compound	space group	case	method	remark	result
the gas-phase reaction Mo(OH)5 → Mo(OH)4 + OH	-	-	a collision-limit estimate on ωB97M-V//PBE0-D3(BJ)	not checked against measurements	log10 of an upper bound on the high-pressure rate constant in s⁻¹ at 200 °C -18.9; log10 of an upper bound on the high-pressure rate constant in s⁻¹ at 300 °C -12.3; log10 of an upper bound on the high-pressure rate constant in s⁻¹ at 400 °C -7.7
O interstitial in amorphous In-Zn-O (In:Zn = 1:2)	-	at a site where it rests at charge 0 as a peroxide ion, with O bonded to Zn at 2.04 Å, Zn at 2.05 Å, Zn at 2.11 Å, and O bonded to Zn at 2.01 Å, Zn at 2.02 Å, Fermi level at the conduction band minimum, against ½O2	DD-PBE0	a learned potential made the glass; not checked against measurements, and a related check on crystals missed; a single hole may be bound too weakly; one site in one model	formation energy in charge state -1 0.24 eV
wet-etch step in which F⁻(aq) cleaves the Si-Si bond of SiH(GeH3)(SiH3)-SiH3 (cluster model of SiGe)	-	with 3 extra explicit water molecules and 1 M etchant, via an associative route	ωB97M-V/SMD//B3LYP-D4	this method missed its lab check	G_rel of the reactant complex (RC) at 25 °C, with the infinitely separated reactants set to zero 37.0 kJ mol⁻¹; Gibbs free energy change at 25 °C from the separated reactants to transition state 1 (Si-F bond-forming step) 55.3 kJ mol⁻¹; G_rel of the 1st intermediate (adduct, T = 25 °C, referenced to separated reactants) 48.1 kJ mol⁻¹; ΔG of the second intermediate vs. separated reactants (bond broken, new group bound to the center, 25 °C) 101.9 kJ mol⁻¹; ΔG(25 °C) for separated reactants → TS3 (H transfer accompanying Si–O formation) 110.8 kJ mol⁻¹; ΔG_PC relative to isolated reactants (T = 25 °C) -23.2 kJ mol⁻¹
bare Pt(111)	-	Cl atom (in ClMoO2; bonded to Mo) of the adsorbed product of the step MoO2Cl2 → MoO2Cl* + Cl*, coverage 0.94 per nm²	RPBE ΔSCF on r2SCAN+rVV10 geometries	its lab check passed, but had no case like this; the program warned about the relaxation's electronic state; the product may have lower forms	Cl 2p3/2 BE (vs. E_F, one-point calibration to experiment) 198.27 eV
decomposition CH2NH* → CH2N* + H* over Si-terminated PtSi(011), indexed with b < a < c	-	-	RPBE//rev-vdW-DF2	-	transition-state energy relative to the adsorbed reactant 1.42 eV; TS energy vs. gas-phase reactant -0.05 eV
CH2CCH2/Ir(211)	-	-	optB88-vdW//rev-vdW-DF2	the same calculation in rev-vdW-DF2 missed its lab check on binding energies	adsorption free energy in the harmonic approximation at 200 °C and 10 Pa -1.51 eV; adsorption free energy in the harmonic approximation at 300 °C and 10 Pa -1.23 eV; adsorption free energy in the harmonic approximation at 400 °C and 10 Pa -0.96 eV
CoSi2	Fm-3m	fluorite-type structure, in shear on (001) along [110], other stresses relaxed	r2SCAN	this method missed its lab check; the structure may change to another form before the highest stress; in r2SCAN an instability sets in before the peak	ideal shear strength (first maximum of the true stress) 29.3 GPa; normalized ideal shear strength τ_max/G 0.281
InMe3 adsorbed on α-quartz SiO2(0001) with 9.7 geminal silanols per nm²	-	molecular adsorbate, areal density 0.70 nm⁻²	ωB97M-V//r2SCAN+rVV10	the same calculation in r2SCAN+rVV10 missed its lab check	electronic adsorption energy ΔE_ads, exothermic negative -0.74 eV
Al3Zr4	P6/mmm	off-stoichiometric, +0.2 at.% Zr	r2SCAN + transition-state theory with r2SCAN vibrations	this method missed its lab check on diffusion in compounds; leaves out a mechanism that could be faster; a lower path may exist	E_a(D_f.u., ∥ c, 300 °C) for net transport of whole formula units, non-tracer 6.34 eV; base-10 logarithm of the formula-unit diffusion coefficient for net, non-tracer transport parallel to c, in cm²/s, at 100 °C -81.3; base-10 logarithm of the formula-unit diffusion coefficient for net, non-tracer transport parallel to c, in cm²/s, at 300 °C -51.4; base-10 logarithm of the formula-unit diffusion coefficient for net, non-tracer transport parallel to c, in cm²/s, at 400 °C -43.1; pre-exponential term of the formula-unit diffusion coefficient for net transport in the c direction (not a tracer diffusivity) 20000 cm²/s; ΔV* of the net-transport diffusivity of whole formula units (not tracer), along c 0.51 atomic volumes
diamond-cubic germanium	-	interstitial Cl atom (Cl_i), in the lowest-lying minimum on its diffusion path	DD-r2SCAN	a rival form or path lies close; the same calculation in r2SCAN missed its lab check	defect relaxation volume in charge state +1 at E_F = E_VBM 28.0 Å³; relaxation volume (charge state +1, electron reservoir at the CBM) 35.7 Å³
wurtzite AlN with Sc on 45.8% of the cation sites	-	stress-free, one quasi-random Al26Sc22N48 cell, single domain	r2SCAN+rVV10	uncertain, as one strain is very soft	d31 -24.7 pm/V; d15 -1.6 pm/V
CH3* → CH2* + H* on the Ni/Si-terminated NiSi(010) surface (lattice parameters b < a < c)	-	-	r2SCAN+rVV10//rev-vdW-DF2	the same calculation in rev-vdW-DF2 missed its lab check	transition-state energy relative to the adsorbed reactant 1.55 eV
gaseous ZnEt(SMe)	-	name: ethyl(methanethiolato)zinc	ωB97M-V//ωB97X-D3(BJ)	-	Zn 4s contribution to the orbital occupied by the extra electron at the optimized anion geometry 41 %; C 2p contribution to the orbital occupied by the extra electron at the optimized anion geometry 11 %; S 3p contribution to the orbital occupied by the extra electron at the optimized anion geometry 7 %; C 2s contribution to the orbital occupied by the extra electron at the optimized anion geometry 4 %; share of the attached electron's orbital in the relaxed anion not accounted for by the isolated atoms' occupied shells 33 %; RMS orbital radius of the additional electron in the relaxed negative ion 2.4 Å
wurtzite AlN doped with 29.2% Sc on the cation sites	-	stress-free, Al34Sc14N48 SQS supercell, one configuration	LDA	-	clamped static relative permittivity perpendicular to the c axis 9.60; static dielectric tensor component ε_33 at fixed strain 12.97
dissociative electron ionisation of an isolated SiFBr molecule into SiF⁺, atomic bromine and 2 outgoing electrons	-	-	r2SCAN-D4//ωB97X-D3(BJ)	not checked against measurements	minimum energy thermochemically required for the reaction at 0 K 11.54 eV
o-phase Hf0.5Zr0.5O2 MIM stack (TiN(111) electrodes, O excess of 5.6 atoms nm⁻²)	-	Hf atom (bonded to 6 O at 2.07 to 2.48 Å and 1 C at 2.12 Å; bonded to the added C; 2.8 Å into the orthorhombic Hf0.5Zr0.5O2 from the electrode's outer plane that the polarization points towards) at C on O's site (1.4 Å outside the electrode's outer plane that the polarization points towards) in a stack	LAK ΔSCF on r2SCAN geometries	atoms' shifts narrowly missed their lab check; one small model of the interface; the oxide has a head-to-head domain wall; a final state screened by an electron from the metal, up to 1 eV under the poorly screened one; the oxide's binding energies are probably too high	ΔBE (Hf 4f, Fermi-referenced solid minus vacuum-referenced HfF4 gas) -8.75 eV
cleavage of chlorine from surface-bound Al(CH3)ClF, with Al(CH3)F and Cl both staying adsorbed, on Al3Ta(110) terminated by aluminum	-	-	RPBE//rev-vdW-DF2	-	transition-state energy relative to the adsorbed reactant 0.53 eV; TS energy vs. gas-phase reactant -0.76 eV
Ni(dmap)2 adsorbed on Ni-terminated δ-Ni2Si(100) (axes b < a < c)	-	dmap: 1-dimethylamino-2-propoxide	RPBE//rev-vdW-DF2	the same calculation in rev-vdW-DF2 missed its lab check	adsorbate binding energy (negative = attractive) -0.37 eV; energy of formation from Ni(s), CH4(g), H2O(g), NH3(g) and H2(g) 12.21 eV
reaction Rh(cod)(Cp)* + O* → Rh(cyclo[CH2CH2CHCHCH2CHCHCH])(Cp)* + OH* on Rh(111) precovered with 7.6 O per nm²	-	1.57 nm² cell, cod: 1,5-cyclooctadiene	r2SCAN+rVV10//rev-vdW-DF2	the same calculation in rev-vdW-DF2 missed its lab check on clean surfaces' barriers; the layer rearranges into a higher form than its reference, and a lower one may exist; the search may have missed a lower arrangement of the layer; the slab's lower magnetic state isn't used	E_a relative to separately adsorbed reactants 0.95 eV
C interstitial near the SiO2/4H-SiC(1-100) interface	-	host: amorphous SiO2, depth from interface 1: 5.7 Å, coordination at charge +2: 1 O + 1 Si, at charge -2: 1 O + 2 Si	TASK	one site in one model; a metastable level in HSE06; includes a wider rearrangement of the stack; the same calculation in HSE06 missed its lab check	thermodynamic transition level ε(+2/+1) relative to the 4H-SiC valence band maximum 0.17 eV; thermodynamic transition level ε(+1/0) relative to the 4H-SiC valence band maximum 0.38 eV
low-density amorphous InGaZnO4 (5.24 g/cm³)	-	In atom (bonded to 6 O and 1 H; to 5 O without the defect; 2.39 Å from the defect) at an O vacancy holding one H (charge -1; as H on metal; the missing O was bonded to 2 In and 1 Zn; nearest metals In at 1.6 Å, In at 1.8 Å, Zn at 2.2 Å, Zn at 2.6 Å and In at 3.4 Å)	r2SCAN	such values missed their lab check, which had only other elements; a learned potential made the glass; metals trap two of the electrons, and in HSE06 such forms are almost never as stable as charge +1	QCC C_Q for In-115 -229 MHz; quadrupolar asymmetry 0.68
RuAl	Pm-3m	free-standing 0.63 nm thick (110) film, 3 atomic layers, with 7.9 N atoms/nm² adsorbed in an ordered layer on the top face	r2SCAN	-	adsorption height of N relative to the highest film atom 1.01 Å; smallest N adatom–Al nearest-neighbour separation 1.88 Å; smallest N adatom–Ru nearest-neighbour separation 1.93 Å
interstitial Mg atom in hydrogenated amorphous silicon containing 10 at.% hydrogen	-	E_F at midgap	DD-PBE0 on r2SCAN geometries	not checked against measurements; a learned potential made the glass; no lower charge was tried	thermodynamically stable charge state 0.00 e
silicon (111) surface, fully hydrogen-terminated with one H per top Si atom, after adsorbing 1.7 H per nm²	-	removal of one surface atom as SiH4(g), surface unit cell of 1.15 nm²	RPBE//r2SCAN+rVV10	not checked against measurements; a rebuilt layer, which a real surface needn't reach; an upper bound	minimum removal energy over the sites sampled, any ligands coming from the surface 2.88 eV
gaseous RuHCl3	-	name: trichlorohydridoruthenium	ωB97X-D3(BJ)	a ground state's spin is unsure	Hirshfeld atomic charge of Ru 0.43 e; Hirshfeld atomic charge of H -0.03 e; Hirshfeld net atomic charge on each chlorine -0.14 e
OH-terminated amorphous Al2O3 (7.2 OH nm⁻²)	-	full inhibitor layer of bis(dimethylamino)dimethylsilane (bound by SiMe2(NMe2)2 + H* → SiC4H12N* + C2H7N), 1.11 nm² surface unit cell, packing density 1.8 molecules/nm²	ωB97M-V//r2SCAN+rVV10	r2SCAN+rVV10 missed its lab check on layers' densities and losses; one patch of a glass that a learned potential made; the full layer is bonded otherwise than a lone molecule; the slab has a lower form	average reaction energy per molecule -1.36 eV; ΔE_rxn for re-adsorbing the most weakly bound molecule -1.36 eV
the reaction Si2H6* → SiH3SiH2* + H* on Si-terminated tetragonal MoSi2(112) precovered with 4.0 N(CH3)2 per nm²	-	1.24 nm² cell	rev-vdW-DF2	not checked against measurements	Δ_rE for separately adsorbed species -0.42 eV
amorphous In-Ga-Zn oxide (In:Ga:Zn = 2:1:3)	-	O atom (bonded to 2 In, 1 Ga and 1 Zn; 3.67 Å from the defect) at interstitial H (charge -1; as H on metal; nearest metals Ga at 1.7 Å, Zn at 2.0 Å, Zn at 2.4 Å, Zn at 2.8 Å and Zn at 3.2 Å)	r2SCAN	not checked against measurements; a learned potential made the glass; usually not the lowest form at this charge; without the cell's charged background, about 0.2 eV higher per unit of positive charge; with the core hole its sign may differ	O 1s binding energy shift in the initial-state approximation, relative to the O mean in the pristine film -0.10 eV; O 1s BE shift (initial state only, same atom, defective minus pristine) -0.35 eV
[GeCl(H2O)2]⁺ in aqueous solution	-	singlet, trigonal-pyramidal structure	B3LYP-D4/C-PCM with no outer waters	-	bond length d(Ge-Cl) 2.263 Å; Ge–O(H2O) bond length 2.100 Å
bare (0001) face of cobalt	-	reaction [C5H14NSi]* + CoCp2 → C5H5* + [C5H14NSi]Co(C5H5)* (CoCp2 = bis(cyclopentadienyl)cobalt) at a full inhibitor layer of (dimethylamino)trimethylsilane (bound by SiMe3(NMe2) → SiC5H14N* + ½ H2; 2.0 per nm²), less one molecule per cell,, supercell area 1.47 nm², p_gas = 10 Pa	transition-state theory on optB88-vdW//r2SCAN+rVV10	not checked against measurements; from a constrained structure, not a true saddle; with estimated vibrations	log10 of the forward rate constant from the adsorbed state (s⁻¹) at 250 °C -16.4
RuO4 adsorbed on 4H-SiC(0001) with monolayer H termination of the top Si atoms	-	molecular adsorbate, areal density 1.02 nm⁻²	ωB97M-V//r2SCAN+rVV10	not checked against measurements; at best metastable, as a reacted form is lower in r2SCAN+rVV10	electronic adsorption energy ΔE_ads, exothermic negative -0.30 eV
bare TiN(100)	-	reaction [C4H9O3P]H* + Ru(EtCp)(dmpd) → [C4H9O3P]Ru(EtCp)* + Hdmpd (Ru(EtCp)(dmpd) = (2,4-dimethylpentadienyl)(ethylcyclopentadienyl)ruthenium) at a full inhibitor layer of butylphosphonic acid (bound by BuPO3H2 → PC4H10O3* + ½ H2; 5.6 per nm²), 1.78 nm² cell	optB88-vdW//r2SCAN+rVV10	not checked against measurements; from a constrained structure, not a true saddle	transition-state energy relative to the separated reactants 8.20 eV